compound; case; theory; remark; isotropic ¹¹⁵In hyperfine coupling [MHz]; principal ¹¹⁵In hyperfine value (smallest in size) [MHz]; principal ¹¹⁵In hyperfine value (middle in size) [MHz]; principal ¹¹⁵In hyperfine value (largest in size) [MHz]
amorphous 3:1:2 indium-gallium-zinc oxide; "In atom (neighbours O at 2.05, 2.06, 2.13, 2.17 and 2.20 Å; nearest metal In at 3.38 Å; 5.12 Å from the defect) at an O vacancy with one H 2.7 Å away (charge 0; as H on metal; the missing O was bonded to 1 In, 1 Ga and 2 Zn; the metals nearest to the vacant site are Ga at 1.7 Å, In at 2.0 Å, Zn at 2.8 Å, Zn at 3.0 Å and Zn at 3.0 Å)"; r2SCAN; "not checked against measurements; a learned potential made the glass; it may ionize in a larger cell; this method's Ga and In couplings were 30 to 70% too small in two measured radicals; the isotropic part lacks core polarization; this form is never the stable one in HSE06"; 109; 106; 106; 115
low-density non-crystalline InGaZnO₄ (mass density 5.53 g/cm³); "In atom (neighbours O at 2.07, 2.10, 2.27, 2.39 and 2.44 Å; nearest metal Zn at 3.14 Å; 2.1 Å from the defect) with the most spin in its sphere at an O vacancy with one H 2.1 Å away (charge 0; as H on metal; the missing O was bonded to 2 In and 1 Zn; the metals nearest to the vacant site are In at 2.1 Å, In at 2.1 Å, Zn at 2.4 Å, Zn at 3.6 Å and Zn at 3.6 Å)"; LAK on r2SCAN geometries; "not checked against measurements; a learned potential made the glass; the structure isn't a minimum in HSE06; it may ionize in a larger cell; the isotropic part lacks core polarization; this form is never the stable one in HSE06"; 3197; 3130; 3134; 3327
amorphous oxide of In and Zn in the atomic ratio 5:1; "In atom (neighbours O at 2.04, 2.04 and 2.15 Å; nearest metal Zn at 3.13 Å; 2.71 Å from the defect) with the most spin in its sphere at an O vacancy holding one H (charge 0; as H on metal; the missing O was bonded to 4 In; nearest metals In at 1.8 Å, In at 2.4 Å, In at 2.7 Å, In at 2.7 Å and Zn at 3.4 Å)"; r2SCAN; "not checked against measurements; a learned potential made the glass; it may ionize in a larger cell; this method's Ga and In couplings were 30 to 70% too small in two measured radicals; the isotropic part lacks core polarization; this form is never the stable one in HSE06"; 3368; 3276; 3277; 3551
amorphous In-Ga oxide (In:Ga = 1:2); "In atom (neighbours O at 2.12, 2.13, 2.15, 2.15, 2.31 and 2.33 Å; nearest metal Ga at 3.11 Å; 4.89 Å from the defect) at an O vacancy (charge +1; the missing O was bonded to 1 In and 2 Ga; nearest metals Ga at 1.6 Å, In at 1.8 Å, Ga at 2.6 Å, Ga at 3.3 Å and In at 3.4 Å)"; HSE06 on r2SCAN geometries; "not checked against measurements; a learned potential made the glass; this method's Ga and In couplings were 30 to 70% too small in two measured radicals; the isotropic part lacks core polarization; this form is never the stable one in HSE06"; 36.2; 34.4; 34.6; 39.5